Calculated properties

Q: What does DFT-r2SCAN give for Zr5ScC3 (space group Cm)?
A: The E_f is -0.75 eV atom⁻¹.

Task: estimate the MVS result for LuMn2Si2 (space group I4/mmm).
Answer: magnetic moment per atom 0.90 μB/atom

Q: What does DFT-HSE06 give for AlGa₅PSb₅ (space group P3m1) (on the lattice of Ga5AlPAs5)?
A: The average DOS within approximately ±0.4 eV of the Fermi level is 0.024 states/eV per atom.

Task: estimate the DFT (LDA) result for NiV₅ (space group P2/m) (+1.5% biaxial strain in the (001) plane).
Answer: average DOS within approximately ±0.2 eV of the Fermi level 1.180 states/eV per atom, strain-induced change in total energy 4.726 meV per atom and mean in-plane stress (negative in compression) 4.034 GPa

Task: estimate the DFT-r2SCAN result for Ir₂LaNb₂ (space group Fmmm).
Answer: a-axis length 6.341 angstrom, b lattice parameter 6.354 angstrom, c-axis lattice parameter 10.56 angstrom, theoretical density 11.07 g/cm3, mean nearest-neighbour (NN) spacing 2.757 angstrom and mean bond length at the Nb site for 4-fold coordination 2.584 angstrom

Q: What does DFT-r2SCAN give for Ge₆HfTaTi (space group P2) (at 3 GPa) (remark: without LO-TO splitting)?
A: The highest Γ-point phonon frequency is 286 cm-1.

Q: What does PET-MAD-S 1.6 (machine-learned potential) give for cesium hexafluoroaurate (space group R-3m) (-0.5% biaxial strain in the (0001) plane)?
A: The strain-induced change in total energy is 0.123 meV per atom and the mean in-plane stress (negative in compression) is -0.209 GPa.

Task: estimate the DFT-PBEsol result for Al₂N₅Sc₂Y (space group R3m).
Answer: shear modulus (VRH average) 140.1 GPa, modulus of elasticity (Hill average) 344.5 GPa, C11 399.9 GPa, C12 130.5 GPa, C13 94.42 GPa and C33 471.4 GPa

Task: estimate the DFT-HSE06 result for Cd₂MgS₃ (space group I-4m2) (+1.5% uniaxial strain along [001]).
Answer: calculated energy band gap 2.74 eV

Task: estimate the DFT-r2SCAN result for Mo₄Ru₃W (space group P4/mmm).
Answer: E_f 0.23 eV atom⁻¹

Q: What does DFT-PBEsol give for AsCaK (space group P4/nmm) (on the lattice of KCaP)?
A: The calculated direct gap Eg,dir is 1.787 eV.

Q: What does DFT-r2SCAN give for YCuIn (space group P63/mmc)?
A: The average DOS within approximately ±0.2 eV of the Fermi level is 0.523 states/eV per atom, the shear modulus (VRH average) is 44.03 GPa, the modulus of elasticity (Hill average) is 111.0 GPa, the C11 is 155.0 GPa, the C12 is 64.59 GPa and the C13 is 47.42 GPa.